First-principles data

We ran r²SCAN on orthorhombic AgNaMnTe₂ (#22) (remark: doubtful: it includes the strain energy of another functional's geometry) and found that its formation energy is -0.58 eV/atom.

We ran r2SCAN+D3(BJ)-ATM+SOC on La3Pd4Hg4 (Immm) (remark: doubtful: it includes the strain energy of another functional's geometry) and found that its formation energy is -0.73 eV/atom.

When orthorhombic Pt₂Ni₃IrAl₆ (#38) is calculated with SCAN (remark: doubtful: it includes the strain energy of another functional's geometry), the formation energy is -0.98 eV/atom.

We ran PET-MAD-S 1.6 (machine-learned potential) on Zn4STe3 (R3m) and found that its formation energy is -0.65 eV/atom.

We ran BLYP on monoclinic Si₂SnGe (#12) (remark: doubtful: a label or description may not fit the structure that was computed) and found that its formation energy is 0.71 eV/atom.

We ran HSE06 on hexagonal TiPdSi (#186) and found that its formation energy is -0.84 eV/atom.

We ran r²SCAN on NdCu2GeP (I4mm) and found that its formation energy is -0.61 eV/atom.

We ran LDA on LaCoH5 (Immm) (remark: doubtful: it includes the strain energy of another functional's geometry) and found that its formation energy is -0.58 eV/atom.